First-principles data

hybrid DFT (HSE06) gives trigonal Zr6C in P-31m a theoretical energy gap of 0.00 eV.

DFT (r2SCAN) gives Sc4S3 in Cmmm (+2.25% shear strain between [010] and [100]) a near-Fermi-level density of states (DOS, window half-width ≈ 0.2 eV) of 0.488 states/eV per atom, a strain energy per atom of 1.253 meV atom⁻¹ and a shear stress component of 0.933 GPa.

B3PW91 predicts that tetragonal AuSr2LiO4 in P4/mmm has a volume of 14.1 A^3/atom.

DFT (PBEsol) predicts that tetragonal Sn2ScNaO6 in P4/mmm has a volume of 12.6 A^3/atom.